Computed values

[HSE06] zinc-blende SiGe (F-43m), interstitial H next to interstitial O, an ordered alloy, in its lowest form at each charge (remark: not checked against measurements): relaxation volume (charge +1, Fermi level at the valence band top) = 16.6 Å³, relaxation volume (charge +1, Fermi level at the conduction band bottom) = 13.8 Å³, slope of the formation energy with tensile biaxial strain in the (001) plane (charge +1, Fermi level at the valence band top, minimum over orientations) = -122 meV/%, slope of the formation energy with tensile biaxial strain in the (001) plane (charge +1, Fermi level at the valence band top, maximum over orientations) = -108 meV/%, slope of the formation energy with tensile strain under uniaxial stress along [110] (charge +1, Fermi level at the valence band top, minimum over orientations) = -107 meV/%, slope of the formation energy with tensile strain under uniaxial stress along [110] (charge +1, Fermi level at the valence band top, maximum over orientations) = -3 meV/%
[DD-r²SCAN] anatase TiO2 (I41/amd), Cu on Ti's site, in its lowest form at each charge (remark: not checked against measurements): relaxation volume (charge -1, Fermi level at the valence band top) = -1.2 Å³, relaxation volume (charge -1, Fermi level at the conduction band bottom) = -1.0 Å³
[DD-r²SCAN] hexagonal La2O3, nearest-neighbor Si(La)–V(O) pair, in its lowest form at each charge (remark: not checked against measurements): relaxation volume (charge +3, Fermi level at the valence band top) = 0.3 Å³, relaxation volume (charge +3, Fermi level at the conduction band bottom) = 1.7 Å³, slope of the formation energy with tensile biaxial strain in the (001) plane (charge +3, Fermi level at the valence band top) = 274 meV/%, slope of the formation energy with tensile strain under uniaxial stress along [100] (charge +3, Fermi level at the valence band top, minimum over orientations) = -18 meV/%, slope of the formation energy with tensile strain under uniaxial stress along [100] (charge +3, Fermi level at the valence band top, maximum over orientations) = 94 meV/%
[DD-r²SCAN] sinoite (Si2N2O), Mn(Si), in its lowest form at each charge (remark: not checked against measurements): relaxation volume (charge -2, Fermi level at the valence band top) = 16.5 Å³, relaxation volume (charge -2, Fermi level at the conduction band bottom) = -3.8 Å³
[DD-r²SCAN] monoclinic ZrO2, Pt(Zr), in its lowest form at each charge (remark: not checked against measurements): relaxation volume (charge -2, Fermi level at the valence band top) = 5.2 Å³, relaxation volume (charge -2, Fermi level at the conduction band bottom) = 4.6 Å³, slope of the formation energy with tensile biaxial strain in the (001) plane (charge -2, Fermi level at the valence band top) = -201 meV/%, slope of the formation energy with tensile strain under uniaxial stress along [100] (charge -2, Fermi level at the valence band top) = -74 meV/%
[RPBE] cubic TiC, nearest-neighbor N(C)–V(C) pair, in the lowest form on its migration path (remark: a rival form or path lies close; not checked against measurements): relaxation volume = -0.4 Å³
[r2SCAN] fcc Al, Cu(Al) (remark: the same calculation in PBEsol missed its lab check): relaxation volume = -5.5 Å³, slope of the formation energy with tensile biaxial strain in the (111) plane = 37 meV/%, slope of the formation energy with tensile strain under uniaxial stress along [100] = 11 meV/%
[r2SCAN] beta-Ga2O3 (C2/m), C on O's site next to F on O's site, in its lowest form at each charge (remark: not checked against measurements): relaxation volume (charge +1, Fermi level at the valence band top) = 7.2 Å³, relaxation volume (charge +1, Fermi level at the conduction band bottom) = 14.4 Å³, slope of the formation energy with tensile biaxial strain in the (001) plane (charge +1, Fermi level at the valence band top) = -268 meV/%, slope of the formation energy with tensile strain under uniaxial stress along [100] (charge +1, Fermi level at the valence band top) = -87 meV/%